First-principles data

Crystal & System & Method & Remark & a$_{iso}$(¹¹B) [MHz] & Dipolar hyperfine coupling T of ¹¹B (A∥ = a$_{iso}$ + 2T) [MHz] & ¹¹B quadrupolar coupling constant C$_Q$ [MHz] & Voronoi spin population of the atom [electrons] \\
\hline
h-BN & boron vacancy ($\mathrm{V_{B}}$), at the measured lattice, charge 0, spin 1/2, about C2v symmetry, nucleus: B with 3 N at 1.41 to 1.45 Å, 1.41 Å from the atom with the most spin, mean of 2 alike & PBEsol on HSE06 geometries & may be spin-contaminated & -8.22 & 5.21 & 3.16 & 0.007 \\